crystal, space group, method, bulk modulus [GPa]
Cs3AuS2, R-3c, r2SCAN+rVV10, 20
NbTa8W2, "C2/m, no. 12", r2SCAN, 216
B4ThV, "Cmmm, no. 65", r2SCAN, 210
B8ScV3, "P6/mmm, no. 191", r2SCAN, 266
F15FeZr3, "R-3c, no. 167", r2SCAN+U, 104
Ga2LaMgPt2, "P-3m1, no. 164", r2SCAN, 107
As2MgNi2, "C2/m, no. 12", r2SCAN, 109
CuPt2Sc4, "R-3m, no. 166", r2SCAN, 111